Calculated properties

RPBE on rescaled r²SCAN geometries predicts that a freestanding 1.23-nm-thick (001)-oriented thin film of PdSi [Pnma] (16-atomic-layer slab, both surfaces Si-terminated, unrelaxed spacing of 0.73 Å to the subsurface Pd layer, T = 300 K, transport along [100]) (remark: not checked against measurements) has a ballistic conductance per unit width at E − EF = -0.2 eV of 5.05 G₀/nm, a ballistic conductance per unit width at E − EF = -0.1 eV of 5.07 G₀/nm, a ballistic conductance per unit width at E − EF = +0.1 eV of 8.13 G₀/nm and a ballistic conductance per unit width at E − EF = +0.2 eV of 8.40 G₀/nm.
r²SCAN predicts that an O atom (bonded to 1 Ga and 2 Zn; 3.47 Å from the defect) at interstitial H (charge -1; as H on metal; nearest metals In at 1.9 Å, In at 2.0 Å, In at 3.0 Å, Zn at 3.5 Å and Zn at 3.6 Å) in amorphous In-Ga-Zn oxide (In:Ga:Zn = 2:1:3) (remark: such values missed their lab check; a learned potential made the glass; usually not the lowest form at this charge; includes a lasting rearrangement of the glass) has a ¹⁷O QCC (C_Q) of 4.35 MHz and an EFG tensor asymmetry of 0.32.
r²SCAN gives an O vacancy with added 2 H near the interface of amorphous ZrO2 on amorphous SiO2 (1.2 Å into the amorphous ZrO2 from interface 1) (remark: one site in one model; the same calculation in HSE06 missed its lab check) a thermodynamic transition level ε(+2/0) relative to the valence band maximum of amorphous ZrO2 of 2.73 eV.
rev-vdW-DF2 with spin-orbit coupling gives a bilayer of WSiGeN4 (N-Si-N-W-N-Ge-N from the bottom) on MoSi2N4 in AbBcBbA CaAbAaC stacking (sites labeled bottom to top, uppercase for anions and lowercase for cations, strained to the same lattice parameter) (remark: not checked against measurements) a VB maximum position w.r.t. the vacuum above the slab (at 0.03 of the Γ→K segment) of -5.857 eV, a wavefunction weight on layer 1 from the bottom at the valence band edge Ev of 2 %, a wavefunction weight on layer 2 from the bottom at the valence band edge Ev of 98 %, a K-point conduction-band minimum (CBM) measured from the upper-surface vacuum level of -4.649 eV, a projected weight of the lowest-energy conduction band state on layer 1 from the bottom of 100 % and a projected weight of the lowest-energy conduction band state on layer 2 from the bottom of 0.00 %.
PBEsol ΔSCF on r²SCAN+rVV10 geometries predicts that a surface Si atom (bonded to O and 2 C, and to O of the adsorbate; 1.8 Å below the adsorbate-free surface's top heavy atom) beside reacted MeCHO (turned into C3H7O (with CH3 from the slab, on Si)) on TMS-silylated amorphous SiO2 with 2.1 O-SiMe3 and 2.1 OH per nm² (adsorbed at a surface density of 0.69 × 10¹⁴ per cm²) (remark: its lab check passed, but had no case like this; one small patch, and a learned potential made the glass; the surface is metastable, as it has a lower form; other products may be lower) has a Si 2p3/2 binding energy (referenced to the vacuum level of the adsorbate-free surface, calibrated to one measured line) of 106.05 eV and a Si 2p3/2 binding energy shift relative to the substrate peak of -2.07 eV.
PBEsol at r²SCAN's lattice predicts that a C–vacancy defect pair (C_Si–V_Si) in 3C-SiC (3C polytype, charge -1, Cs symmetry, local vibrational mode: the highest of 3, mostly of atoms other than the defect's C, in a phonon gap) (remark: its lab check passed, but had no case like this) has a harmonic frequency of 710 cm^-1.
r²SCAN gives an O atom (bonded to 1 In, 1 Ga and 1 Zn; to 1 In, 1 Ga and 2 Zn without the defect; 3.72 Å from the defect) at an O vacancy (charge +2; the missing O was bonded to 1 In, 1 Ga and 1 Zn; nearest metals In at 2.1 Å, Ga at 2.4 Å, Zn at 2.7 Å, Ga at 3.6 Å and Ga at 3.7 Å) in a-InGaZnO4 (cooling rate 3 K/ps) (remark: not checked against measurements; a learned potential made the glass; includes a lasting rearrangement of the glass; without the cell's charged background, about 0.2 eV higher per unit of positive charge; with the core hole its sign may differ) an initial-state contribution to the O 1s binding energy shift from the average over O atoms in the defect-free film of 0.23 eV and an initial-state O 1s core-level binding energy shift relative to the same atom in the defect-free structure of 0.50 eV.
rev-vdW-DF2 gives atomic H on the Al-terminated γ-TiAl(110) surface (indices of the four-atom cell, the most weakly bound atom of an adsorbed layer of 10.2 H atoms/nm² (7 per cell), with the others left on the surface, most stable site) a H vibrational frequency (lowest of three modes, frozen lattice) of 440 cm^-1, a median of the three hydrogen vibration frequencies in the rigid-lattice approximation of 514 cm^-1 and a ν_max(H) (highest of 3 modes, fixed host) of 1754 cm^-1.
rev-vdW-DF2 predicts that the reaction Ir(C2H4)2(acac)* → Ir(C2H4)2* + acac* on Ir(111) precovered with 11.2 Al per nm² (1.61 nm² cell, acac: acetylacetonate) (remark: this method missed its lab check on clean surfaces' barriers; the surface itself rearranges; the search may have missed a lower arrangement of the layer; DFT didn't follow the whole path) has an Ea,app (from the gas-phase reactant) of -3.33 eV.
r²SCAN gives Ge migration by the interstitial mechanism in cubic Sc2O3 [Ia-3] (path: the lowest for long-range travel, charge 0) (remark: a rival form or path lies close; it may have changed its form; not checked against measurements) an Em at +2% biaxial (001) in-plane strain, most favourable orientation of 0.977 eV.
LDA on r²SCAN+rVV10 geometries predicts that a slab model of the orthorhombic Pca21 Hf0.5Zr0.5O2 (101) surface (free-standing, 8 cation layers) (polar axis [001], Hf planes alternating with Zr planes, O → 2 Cl substitution at a coverage of 1 per 37 Å² on each surface) (remark: not checked against measurements; includes the effect of the field from its faces' net charge; the bare film is only metastable; it may have no barrier to the lower form; only metastable) has an oxygen-to-chlorine substitution energy of the bare film per O replaced by 2 Cl (reactant HCl, byproduct H2O, negative if favorable) of -2.664 eV.
r²SCAN with HSE06 band edges + a hydrogenic model with r²SCAN's band mass gives a Gd substitutional on Cd (Gd_Cd) in zinc-blende CdS [F-43m] (remark: this method missed its lab check; 4f levels left out) a trap level Et − Ev (0/+) of 2.08 eV and a donor ionization energy (0/+) of 0.03 eV.
PBE0-D3(BJ) on r²SCAN+rVV10 geometries gives the reaction Si-Si + HCl → Si-Cl + H-Si of one molecule with one Si-Si bond in a-Si:H with 10 at.% H (H12Si108 model) (one Si–Si bond (2.33 Å) chosen for a low-lying TS, with 4 Si around the attacked atom and 4 Si around the leaving atom, whose other bonds lie at 89°, 111° and 134° to it) (remark: not checked against measurements; a learned potential made the glass; some cells of the glass have a lower form) an E(pre-reaction complex) − E(empty glass) − E(free molecule) of -0.43 eV.
RPBE-D3//r²SCAN+rVV10 predicts that zinc-blende ZnS(110) with one H2S per top-layer Zn, one in three split into SH and H, with adsorbed PH3 (molecularly adsorbed at 0.82 per nm²) (remark: not checked against measurements) has an electronic adsorption energy ΔE_ads, exothermic negative of -0.26 eV.
r²SCAN gives an O atom (bonded to 2 In and 2 Zn; 3.70 Å from the defect) at interstitial H (charge +1; as a hydroxyl; nearest metals In at 2.6 Å, In at 2.6 Å, In at 2.7 Å, In at 2.7 Å and In at 2.8 Å) in amorphous In-Ga-Zn oxide (In:Ga:Zn = 5:1:3) (remark: not checked against measurements; a learned potential made the glass; without the cell's charged background, about 0.2 eV higher per unit of positive charge; with the core hole its sign may differ) an initial-state contribution to the O 1s binding energy shift from the average over O atoms in the defect-free film of -0.01 eV and an initial-state O 1s core-level binding energy shift relative to the same atom in the defect-free structure of 0.04 eV.
r²SCAN+rVV10 predicts that the ligand transfer F* + AlCl(CH3)2 → Cl* + AlF(CH3)2, which hands Cl to a top Ga atom (originally bonded to 3 F and 2 O) on fluorinated β-Ga2O3(010), with 11.6 F per nm² (1.37 nm² cell) (remark: the ligand ends on another atom; the surface is metastable, as it has a lower form) has a reaction ZPE change, ΔZPE_rxn (separated products minus separated reactants) of 0.00 eV.
GGA-PBEsol gives the amorphous phase of Ti60Al15N25 (liquid-quenched) (remark: a learned potential made the glass) an Al–Al distance of closest approach of 2.51 Å, a shortest Al–N nearest-neighbor distance of 1.90 Å, a shortest Al–Ti nearest-neighbor distance of 2.50 Å, a N–N distance of closest approach of 2.45 Å, a shortest N–Ti nearest-neighbor distance of 1.90 Å and a Ti–Ti distance of closest approach of 2.24 Å.
HSE06 on r²SCAN geometries predicts that a Zn atom (bonded to 4 O at 1.94 to 2.00 Å) (the 3rd highest in coupling of 3 such) in non-crystalline Ga-Zn oxide of metal composition Ga:Zn = 1:5 (pristine, quenched model 7) (remark: such values missed their lab check; a learned potential made the glass) has a ⁶⁷Zn NQCC (C_Q) of -11.7 MHz.
rev-vdW-DF2 predicts that the band of the symmetric B-F stretch of F bonded to B (one mode per cell) at the reacting site before the step F* + BF2* → BF3 (earlier: BF3 dissociates at its bond to F) on clean Rh(111) (cell covering 1.0 square nanometres) has an avg. bond length (stretching bonds) of 1.355 Å.
ωB97X-D3(BJ) gives gaseous B(iPr)3 (name: triisopropylborane) a vibrational zero-point energy of 7.822 eV.
TASK on r²SCAN geometries gives β-Ga2O3 (space group C2/m) doped with 6.3×10²⁰ cm⁻³ Ce substituting for 1.67% of the Ga (neutral impurity under periodic boundary conditions, site surrounded by 6 O, cell held at the undoped r2SCAN lattice, without spin-orbit coupling) (remark: the same calculation in HSE06 missed its lab check; dopant states pin the Fermi level, so the carrier count is an estimate) a rigid-band electron optical mass along [100] of the dopant-free host at the same carrier concentration of 0.350 m0, a rigid-band optical effective mass of the undoped host along the b axis at the same electron density of 0.340 m0 and an optical mass m*_opt normal to the ab plane (undoped host, rigid bands, same electron concentration) of 0.330 m0.
r²SCAN+rVV10 predicts that HfO2:(Ca,Ta) in the polar Pca2₁ phase, on 6.25% and 12.5% of cation sites respectively (unstressed, one Hf26Ta4Ca2O64 SQS, +P to −P along the lowest unconstrained path located, 32 f.u. switched) (remark: not checked against measurements) has an energy barrier to polarisation reversal, ΔEb of 48.2 meV per formula unit.
LAK on r²SCAN geometries predicts that an In atom (bonded to 5 O; 3.91 Å from the defect) at interstitial H (charge -1; as a hydroxyl; nearest metals Zn at 2.2 Å, In at 2.3 Å, In at 2.6 Å, In at 2.8 Å and In at 3.4 Å) in non-crystalline In-Zn oxide of metal composition In:Zn = 5:1 (remark: such values missed their lab check, which had only other elements; a learned potential made the glass; it may ionize in a larger cell; metals trap two of the electrons, and in HSE06 such forms are almost never as stable as charge +1) has a ¹¹⁵In quadrupolar coupling constant C_Q of -133 MHz.
LAK on r²SCAN geometries predicts that InGaZnO4:Sb (R3m) at a doping concentration of 4.9×10²⁰ cm⁻³ (4% of In replaced) (ordered uncharged dopants in a crystal with separate gallium and zinc layers, r2SCAN-optimized lattice of the undoped material, spin-orbit effects ignored) (remark: not checked against measurements) has a calculated centre of gravity of the impurity band in the band gap above the top of the valence band of 1.63 eV, a calculated lower edge of the impurity band (IB) in the bandgap relative to EV of 1.44 eV, a calculated in-gap impurity band maximum above the valence band edge of 1.67 eV, a fractional occupation of the impurity band in the band gap of 100 %, a proportion of the impurity-induced gap states residing on antimony of 31 % and a percentage of the dopant-induced band in the gap residing on the atoms next to antimony of 49 %.